diamond cubic Si [Fd-3m], interstitial N next to interstitial N, charge 0, C2h symmetry, atom: the other of the defect's two N, with 3 Si as neighbours by r²SCAN → highest local vibrational mode (LVM) frequency with only this atom allowed to move 959 cm^-1, middle principal Einstein frequency of the atom with the rest of the lattice held fixed 656 cm^-1, Einstein wavenumber along the softest principal axis (all other atoms fixed) 293 cm^-1
V2AlC [P63/mmc], H trapped at a vacancy of C by r2SCAN+rVV10 on rescaled r2SCAN geometries (remark: not checked against measurements) → log10 of the vacancy concentration per host atom required to trap 50% of the H at 100 °C -16.7, log10 of the vacancy concentration per host atom required to trap 50% of the H at 400 °C -9.3, log10 of the vacancy concentration per host atom required to trap 50% of the H at 800 °C -5.9
reaction of aqueous HF with SiH(GeH3)F-H (a cluster model of SiGe) that breaks the Si-H bond, 3 extra explicit H2O, [etchant] = 1 M, associative pathway by r2SCAN-D4/SMD//B3LYP-D4 (remark: this method missed its lab check) → G(reactant complex) − G(separated reactants) at 25 °C 29.0 kJ/mol, Gibbs energy of activation Δ‡G for TS1 measured from the isolated reactants (formation of the Si-F bond, 25 °C) 28.0 kJ/mol, Gibbs energy of the addition intermediate at 25 °C measured from the isolated reactants 25.2 kJ/mol, Gibbs energy change from the separated reactants to transition state 2 (Si–H bond scission accompanied by hydrogen transfer) at 25 °C 45.0 kJ/mol, Gibbs energy ΔG of the post-reactive complex relative to the reactants at infinite separation (25 °C) -66.4 kJ/mol
low-density a-InGaZnO4 (ρ = 5.53 g/cm³), Zn atom (bonded to 5 O; 3.75 Å from the defect) at an O vacancy (charge +2; the missing O was bonded to 2 In, 1 Ga and 1 Zn; nearest metals Ga at 2.2 Å, In at 2.3 Å, In at 2.6 Å, Zn at 3.7 Å and Zn at 3.7 Å) by HSE06 on r2SCAN geometries (remark: such values missed their lab check; a learned potential made the glass; includes a lasting rearrangement of the glass; the sign means little, as η is near 1) → QCC C_Q for Zn-67 -19.2 MHz